rhombohedral Al4C3, +3.6% isotropic strain within the (11-20) plane by DFT (PBE) => energy difference ΔE with respect to the unstrained lattice 30.65 meV per atom, average in-plane stress (σxx + σyy)/2 (tensile > 0) 11.12 GPa